DFT-PBEsol gives the (100) surface plane of BaRh₂GaAs [I4mm, no. 107] (t_film = 8.4 Å) an E_surf of 1.16 J/m2. DFT-PBEsol gives CdSn₅Se₆ [C2/m, no. 12] a formation energy of -0.44 eV/atom. DFT-PBEsol predicts that Sr₂Pt₂GaSn₃ [P1, no. 1] has a cell volume per atom of 23.5 Å³ per atom. PET-OMat-S (machine-learned potential) gives ordered In₀.₁Ga₀.₅Al₀.₄P₀.₆Sb₀.₄ [Cm, no. 8] a formation energy of -0.26 eV/atom. MS-B86bl predicts that an atomically thin sheet of InAt₃ [C2/m, no. 12] (1-layer) has an electron affinity χ of 4.13 eV. HISS predicts that the (001) surface plane of KTcO₃ [P2₁/m, no. 11] (t_film = 6.5 Å) has an electron affinity χ of 1.90 eV. DFT-PBEsol gives AuGaS₂ [Cc, no. 9] a lowest optical phonon frequency at Γ (imaginary shown as negative) of 57.31 1/cm. rMS-RPBEl gives the (110) surface plane of TiFeCuAl [F4̄3m, no. 216] (t_film = 8.3 Å) a net magnetic moment μ of 0.22 μB per atom. DFT-PBEsol predicts that L12 Fe₃Ge has a net magnetic moment μ of 1.56 μB per atom. In the lab, it shows a saturation moment per atom of 1.65 μB (cubic). PBE0-1/3 gives ordered K₀.₅Na₀.₅MgP [P4mm, no. 99] a calculated width of the largest electronic gap close to E_F of 3.331 eV and a calculated HOMO-LUMO gap of 3.331 eV. optB88-vdW gives La₅CS₄ [I4/m, no. 87] a density of states within about 0.2 eV of the Fermi energy of 0.402 states/eV per atom. hybrid DFT (HSE06) gives a neutral P interstitial in ordered In₀.₇₅Al₀.₂₅P₀.₂₅Sb₀.₇₅ [Pmm2, no. 25] (32-atom supercell, referenced to the pure elements) (remark: doubtful: it includes the strain energy of another functional's geometry) an E_form of 1.83 eV. hybrid DFT (HSE06) predicts that a neutral O monovacancy (site 3 of 3) in ordered Ba₀.₅Sr₀.₅Al₂O₄ [Imm2, no. 44] (28-atom supercell, referenced to the pure elements) (remark: doubtful: it includes the strain energy of another functional's geometry) has an E_form of 6.28 eV. rev-vdW-DF2 gives the (11-20) surface of Cd5S2Se3 [R3m] (6.3 Å film) an electron affinity χ of 4.29 eV. DFT (r2SCAN) predicts that La₂YLuO₆ [R3, no. 146] has a density of 6.711 g/cm^3, a mean nearest-neighbour distance of 2.260 Å, a cell length a of 5.943 Å, a lattice constant c of 15.47 Å, a mean Lu–neighbor distance (6 nearest neighbors) of 2.256 Å and a mean Y–neighbor distance (6 nearest neighbors) of 2.296 Å. MS-B86bl gives an atomically thin sheet of SnPt₃S₂Se₆ [Pm, no. 6] (1-layer) a calculated energy gap of 1.17 eV. MACE-MPA-0 (machine-learned potential) gives ordered Ba₃Hf₁.₅Zr₀.₅O₇ [Amm2, no. 38] a formation energy of -3.36 eV/atom. DFT (r2SCAN) gives the (112̄0) surface plane of V₂CS [R3̄m, no. 166] (t_film = 4.6 Å) an E_surf of 2.01 J/m2. DFT-PBEsol predicts that antimony sesquioxide (Sb₂O₃) [P2₁/c, no. 14] has a formation energy of -1.37 eV/atom. Experimentally, Sb2O3 (phase not stated) has a formation enthalpy of -165.4 kcal/mol (291 K). DFT-PBEsol predicts that the (010) surface plane of Ti₅MoC₆ [C2/m, no. 12] (t_film = 13.7 Å) has a density of states within about 0.2 eV of the Fermi energy of 0.365 states/eV per atom. DFT-PBEsol predicts that a neutral Al monovacancy (site 2 of 4) in Hf₃NbAl₈ [R3m, no. 160] (48-atom supercell, referenced to the pure elements) has an E_form of 1.06 eV. DFT-PBEsol gives ordered Ta₂W₂.₅Mo₀.₅ [P4/mmm, no. 123] a compression modulus of 272 GPa. DFT (r2SCAN) predicts that In5P4As [I-4] has a cell volume per atom of 26.3 Å³ per atom. PBEsol+DMFT predicts that the (100) surface plane of SrRh₂Ga₂ [I4/mmm, no. 139] (t_film = 4.3 Å) has a largest long-lived d-shell local moment in the paramagnetic state of 0.045 μ_B, a largest instantaneous d-shell magnetic moment of 1.096 μ_B and a quasiparticle mass enhancement of 1.095.